Calculated properties

According to PBEsol+DMFT, Cr3Cu (P63/mmc) has a maximum PM-phase persistent d-shell moment of 0.268 Bohr magnetons, a largest instantaneous d-shell moment m_inst of 2.007 Bohr magnetons and a ratio of the quasiparticle effective mass to the band mass of 1.309.

At the r²SCAN level, ZrTiSi (I4/mmm) shows a calculated energy gap of 0.00 eV.

According to HSE06+D3(BJ), C5H10F6N2O4Se2 (P2_1/c) (remark: doubtful) has an electron effective mass m* of 7.02 m_e.

At the GGA-PBEsol level, GaB4As3P2 (R3m) shows a cell volume per atom of 14.3 Å³ per atom.

At the GGA-PBEsol level, VMnCo6 (P-6m2) shows a bulk modulus B0 of 290 GPa.

At the HSE12s level, TaTi3Bi2P2 (P3m1) shows a calculated energy gap of 0.00 eV.

At the LDA level, Ti4P5 (I4/m) shows a calculated energy gap of 0.00 eV.

At the Tersoff (force field) level, wurtzite BeO (+3.6% shear strain between [11-20] and [1-100]) shows a strain energy per atom of 5.461 meV per atom and a shear stress of 6.543 GPa.

According to HLE16, zinc-blende HgS (+2.4% uniaxial strain along [110]) has a median optical excitation energy of 3.780 eV.

According to HSE03, La2Hf2O5Se2 (I4/mmm) (-0.75% biaxial strain in the (001) plane) has a calculated minimum direct band gap of 2.517 eV.

According to r²SCAN, MnCoGe (P63/mmc) (-1.5% uniaxial strain along [11-20]) (remark: doubtful) has a cell volume per atom of 12.7 Å³ per atom.

At the GGA-PBEsol level, In7AlN8 (Amm2) shows a bulk modulus B0 of 142 GPa.

According to r²SCAN, NbCo6Ni5 (Cmmm) has a DOS within ~0.4 eV of EF of 1.116 states/eV per atom, a DOS spin polarization near EF of -57.08 % and a largest local magnetic moment (spin contribution) of 1.883 Bohr magnetons.

According to PBEsol+SOC, PuSe2 (P4/nmm) (+1.5% biaxial strain in the (001) plane) has a DOS within ~0.2 eV of EF of 1.988 states/eV per atom, a largest local magnetic moment (spin contribution) of 4.648 Bohr magnetons and a maximum absolute local orbital moment of 2.511 Bohr magnetons.

According to r²SCAN, HfZnGa (P6_3/mmc) has a formation energy per atom of -0.44 eV per atom.

According to r²SCAN, Ca3Mg (Cmcm) (-0.75% uniaxial strain along [001]) has a longest Ca bond length in the first coordination shell of 4.374 Å and a strain averaged over the two transverse directions of 0.296 %.